crystal, symmetry, case, functional, result
HfPtGe₂, #31, (001) plane strained biaxially by -1%, DFT (r2SCAN), longest center-to-vertex distance in the Ge coordination polyhedron 2.784 Å; lattice strain Δd/d_0 of the (001) planes 1.081 %
SnSi₄Ge₅, #8, (010) plane strained biaxially by +2.4%, DFT (PBE), longest center-to-vertex distance in the Ge coordination polyhedron 2.703 Å; lattice strain Δd/d_0 of the (010) planes -1.004 %
Sc₂GeSiO₇, #8, (001) plane strained biaxially by -3%, DFT (PBEsol), longest center-to-vertex distance in the Ge coordination polyhedron 1.764 Å; lattice strain Δd/d_0 of the (001) planes 3.117 %
Ge4Si, Imma, -, DFT (PBEsol), longest center-to-vertex distance in the Ge coordination polyhedron 2.454 Å
W₃GeSi₅, #42, at 2.5 GPa, DFT (PBEsol), longest center-to-vertex distance in the Ge coordination polyhedron 2.646 Å; relative volume change -1.080 %
Ge₃Si₅, #8, at 8 GPa, DFT (r2SCAN), longest center-to-vertex distance in the Ge coordination polyhedron 2.380 Å; relative volume change -7.367 %
Ge₅SiN₈, #6, -1% uniaxial strain parallel to [001], DFT (PBE), longest center-to-vertex distance in the Ge coordination polyhedron 1.883 Å; average transverse strain 0.288 %
GeSi5, C2/m, -4.5% uniaxial strain along [010], DFT (LDA), longest center-to-vertex distance in the Ge coordination polyhedron 2.385 Å; average transverse strain 0.921 %